{"compound": "a (110) superlattice of perovskite SrTiO3 and BaTiO3", "system": "1 and 3 cation planes in turn, stress-free", "method": "DFT (LDA)", "remark": "not checked against measurements", "energy relative to 0.25 perovskite SrTiO3 + 0.75 perovskite BaTiO3 [meV per formula unit]": 15.5}